| Compound | Space group | Functional | Formation enthalpy [eV/atom] |
|---|---|---|---|
| cubic Na₃SeF | #221 | r²SCAN | -1.92 |
| monoclinic C₁₆H₁₄Br₂N₂O₂ | #14 | r²SCAN+rVV10 | -0.15 |
| tetragonal ScPd₉Cu₂ intermetallic | #123 | r²SCAN | -0.33 |
| trigonal BaTaSbO₆ | #163 | r²SCAN | -2.64 |
| tetragonal Mg₂Ni₅GaB₂ (magnesium nickel gallium boride) | #127 | r²SCAN | -0.37 |
| NbRh3Al2 | P4/mmm | r²SCAN | -0.96 |
| LiZnInCl6 | P-31c | r²SCAN | -1.51 |
| Cs2AgCuF6 | I4/mmm | r²SCAN+U | -2.23 |
| monoclinic CrTeS₄ | #10 | r²SCAN+rVV10 | -0.39 |
| orthorhombic Cu₂InTe₃ (copper indium telluride) | #44 | r²SCAN+rVV10 | -0.24 |
| trigonal RhPCl₂ | #156 | r²SCAN+rVV10 | -0.98 |
| Sc5Ga2As2 | Cmce | r²SCAN | -1.07 |
| Ca2Ag4InGa3 | P-4m2 | r²SCAN | -0.28 |
| tetragonal Ta₂VCo₉ intermetallic | #123 | r²SCAN | -0.07 |
| tetragonal ScInSn₂ intermetallic | #123 | r²SCAN | -0.28 |
| TlPbCo2Cl8 | R-3 | r²SCAN+U+rVV10 | -0.99 |
| La2PdSn6 | Amm2 | r²SCAN | -0.64 |
| tetragonal SrPdAl₃ intermetallic | #107 | r²SCAN | -0.56 |
| monoclinic Li₂Mn₃GeO₈ | #12 | r²SCAN+U | -2.08 |
| triclinic C₁₀H₁₁Br₃N₄NiO | #2 | r²SCAN+rVV10 | -0.19 |
| WRu3 | Pm-3m | r²SCAN | -0.01 |
| rhombohedral Ba₂Pd₆SnAs (barium palladium tin arsenide) | #166 | r²SCAN | -0.69 |
| LaTiPt2Al | I-4m2 | r²SCAN | -1.10 |
| Pd2Pt5Zn2 | C2/m | r²SCAN | -0.31 |
| monoclinic TiTaRh intermetallic | #12 | r²SCAN | -0.50 |
| TiTaB | Cmcm | r²SCAN | -0.55 |
| monoclinic C₁₆H₁₆N₆ | #14 | r²SCAN+rVV10 | -0.04 |
| triclinic TbPSe₄ | #2 | r²SCAN+rVV10 | -0.99 |
| triclinic CsMnSn₃O₈ (cesium manganese tin oxide) | #1 | r²SCAN+U | -1.96 |
| monoclinic FrGaHP₃O₁₀ | #5 | r²SCAN | -2.26 |
| monoclinic CsZnInAs₂ (cesium zinc indium arsenide) | #12 | r²SCAN+rVV10 | -0.49 |
| CsCeIn2Cl6 | R3 | r²SCAN+U | -1.90 |